DFT results

compound	space group	system	functional	remark	result
MoRu6Al5	#71	silver incorporated on the ruthenium sublattice (next to 7 Al and 1 Mo), 1 in 12	DFT (PBEsol)	doubtful: it relaxed to a cell whose proportions differ from the given one's by over 8%	D(E) averaged from about 0.4 eV below to about 0.4 eV above E_F 0.384 states/eV per atom
TaCo2Al	Fm-3m	Zn substituting for Co, 1 in 16	MS-PBEl	doubtful: the average over energy may be far from the value at the Fermi level itself, and can even change the other way	D(E) averaged from about 0.4 eV below to about 0.4 eV above E_F 0.242 states/eV per atom; spin polarisation near the Fermi level 59.55 %
TaPt14Cu	#123	aluminum incorporated on the platinum sublattice (site 5 of 5), 7.14% Al	r2SCAN meta-GGA	-	D(E) averaged from about 0.4 eV below to about 0.4 eV above E_F 0.777 states/eV per atom
Y2GaSi2	#127	neutral gallium vacancy defect, 30-atom cell	DFT (PBEsol)	-	D(E) averaged from about 0.4 eV below to about 0.4 eV above E_F 0.360 states/eV per atom
rutile-type iridium(IV) oxide	-	platinum incorporated on the iridium sublattice, 1 in 8	OFR2	-	D(E) averaged from about 0.4 eV below to about 0.4 eV above E_F 0.472 states/eV per atom
Sr2Au3Bi	#69	neutral gold vacancy defect (site 2 of 2), 36-atom cell	HSE12s	-	D(E) averaged from about 0.4 eV below to about 0.4 eV above E_F 0.241 states/eV per atom
HfZrTiTe6	#156	yttrium incorporated on the hafnium sublattice, 1 in 4	HSE06+D3(BJ)	-	D(E) averaged from about 0.4 eV below to about 0.4 eV above E_F 0.203 states/eV per atom
HfTa3Pt4Si4	#6	-	DFT (PBEsol)	-	D(E) averaged from about 0.4 eV below to about 0.4 eV above E_F 0.492 states/eV per atom; ΔH_mix relative to HfPtSi (Pnma) and TaPtSi (Pnma) 3.517 meV per atom
YbPdBi	#216	neutral ytterbium self-interstitial, 24-atom cell	MS-PBEl	doubtful	D(E) averaged from about 0.4 eV below to about 0.4 eV above E_F 0.548 states/eV per atom
Y5Ag	P4/mmm	Ta substituting for Y (site 1 of 3), 1 in 20	r2SCAN meta-GGA	-	D(E) averaged from about 0.4 eV below to about 0.4 eV above E_F 1.296 states/eV per atom
MnAu2Al	#194	-	r²SCAN+rVV10	-	D(E) averaged from about 0.4 eV below to about 0.4 eV above E_F 0.252 states/eV per atom; spin polarisation near the Fermi level -2.47 %; highest spin moment of any atom 4.400 μB
Ba5Al5Si	#187	-	r²SCAN+D4+SOC	doubtful	D(E) averaged from about 0.4 eV below to about 0.4 eV above E_F 0.391 states/eV per atom
Zr3Nb2Ge3	P63/mcm	Sn substituting for Ge, 1 in 12	rev-vdW-DF2	-	D(E) averaged from about 0.4 eV below to about 0.4 eV above E_F 0.595 states/eV per atom
V3Fe	#223	aluminum incorporated on the iron sublattice, 1 in 8	HSE12s	-	D(E) averaged from about 0.4 eV below to about 0.4 eV above E_F 0.532 states/eV per atom
Y2Al3	#63	-	HSE06 hybrid DFT	-	D(E) averaged from about 0.4 eV below to about 0.4 eV above E_F 0.549 states/eV per atom
Ti3TaRu3Co	#99	neutral ruthenium vacancy defect (next to 1 Co, 5 Ru, 4 Ta and 4 Ti), 32-atom cell	DFT (PBEsol)	doubtful	D(E) averaged from about 0.4 eV below to about 0.4 eV above E_F 0.631 states/eV per atom; spin polarisation near the Fermi level 0.54 %; total magnetization of the cell 0.801 μB; highest spin moment of any atom 1.033 μB
Ti6PtNiSi8	#6	-	r2SCAN meta-GGA	-	D(E) averaged from about 0.4 eV below to about 0.4 eV above E_F 0.561 states/eV per atom
B2 PdCu	Pm-3m	Mg substituting for Pd, 1 in 16	BEEF-vdW	-	D(E) averaged from about 0.4 eV below to about 0.4 eV above E_F 0.588 states/eV per atom
VNi2Si3	#160	germanium incorporated on the silicon sublattice (site 2 of 3), 1 in 12	DFT-LDA	-	D(E) averaged from about 0.4 eV below to about 0.4 eV above E_F 0.524 states/eV per atom
Zr8NO3	#12	-	r²SCAN-L	-	D(E) averaged from about 0.4 eV below to about 0.4 eV above E_F 0.468 states/eV per atom
Ba8Pt2Pd3	#12	neutral palladium antisite on the platinum site, 26-atom cell	HSE06 hybrid DFT	-	D(E) averaged from about 0.4 eV below to about 0.4 eV above E_F 0.453 states/eV per atom
Zr3Co2PdAl3	#157	neutral aluminum antisite on the zirconium site, 27-atom cell	DFT (PBEsol)	-	D(E) averaged from about 0.4 eV below to about 0.4 eV above E_F 0.623 states/eV per atom
L12 MnPt3	-	cobalt incorporated on the manganese sublattice, 25% Co	r2SCAN meta-GGA	-	D(E) averaged from about 0.4 eV below to about 0.4 eV above E_F 0.752 states/eV per atom; spin polarisation near the Fermi level 0.40 %; total magnetization of the cell 16.71 μB; highest spin moment of any atom 4.036 μB
Sc3Ru2Ni	#123	manganese incorporated on the nickel sublattice, 1 in 4	r2SCAN meta-GGA	-	D(E) averaged from about 0.4 eV below to about 0.4 eV above E_F 0.470 states/eV per atom; spin polarisation near the Fermi level -4.77 %; total magnetization of the cell 3.592 μB; highest spin moment of any atom 3.892 μB